crystal  case  functional  remark  result
SiH2SiH2 adsorbed on Si-terminated tetragonal WSi2(112)  -  r2SCAN+rVV10//rev-vdW-DF2  the same calculation in rev-vdW-DF2 missed its lab check; some starts fell apart, so it may be short-lived  formation energy ΔEf with respect to gaseous SiH4 and H2 -1.24 eV
interstitial-type H defect near the boundary of non-crystalline Al2O3 on non-crystalline InGa3Zn2O8  0.6 Å inside a-Al2O3 from interface 1, O coordination number 1 (q = +1) and 2 (q = -1)  r2SCAN meta-GGA  one site in one model; shallow levels aren't counted  thermodynamically stable charge state for all Fermi levels in the gap of amorphous InGa3Zn2O8 1 e
diamond cubic Si  pair made of a substitutional sulfur impurity and the oxygen interstitial, charge +1, C1 symmetry, local vibrational mode: the highest of 2, an asymmetric Si-O-Si stretch  r2SCAN meta-GGA  -  fraction of the mode's kinetic energy localized on the defect's O atom 0.79; fraction of the mode's kinetic energy on a Si atom 1.60 Å from the defect's O atom 0.13; fraction of the mode's kinetic energy on a Si atom 1.64 Å from the defect's O atom 0.07; angle of the mode eigenvector to a ⟨111⟩ axis at the defect's oxygen atom 3 degrees
gas-phase reaction B(iPr)3 → BH(iPr)2 + propene  -  PBE0-D3(BJ)  -  size of the imaginary frequency along the reaction coordinate at the transition state 168 cm-1; TS C-H bond distance (cleaving bond) 1.949 Å; TS B-C bond distance (cleaving bond) 1.963 Å; B···H separation in the TS structure for the nascent bond 1.228 Å
MnP-type NiSi with W substituted on Si sites at the (011) twin boundary  solute concentration at the boundary of 1 atom/0.66 nm²  r2SCAN meta-GGA  not checked against measurements  Rice-Wang change in work of separation per solute atom, solute at its most stable site on either fracture surface (negative if embrittling) -0.55 eV; change in ideal work of separation per area, solute in its most stable free-surface site on either side -0.13 J/m^2; FS segregation energy of the solute from a substitutional site in bulk NiSi, minimum-energy site on either fracture surface (negative = bound) -0.60 eV
Ru(cyclo[C(CHCH3)CHCHCHCH])(EtCp) adsorbed on Ru(0001)  -  rev-vdW-DF2  this method missed its lab check  formation energy w.r.t. Ru(s) + CH4(g) + H2(g) 11.26 eV
Al* on Al-terminated RuAl(100)  surface cell area 1.07 nm²  optB88-vdW//rev-vdW-DF2  not checked against measurements; at best metastable in rev-vdW-DF2  mean energy of formation per adsorbate from Al(s) at 14.9 per nm² 0.02 eV; mean energy of formation per adsorbate from Al(s) at 16.7 per nm² 0.06 eV
coincidence interface of Si-terminated NiSi2(111) with Si-terminated 3C-SiC(111)  9:13 lattice match, 13.9° rotation, strains of 2.9% and 2.9% in SiC  r2SCAN+rVV10  not checked against measurements; an idealized interface  cleavage work within the NiSi2 film or substrate, leaving its interfacial layer attached 2.76 J/m^2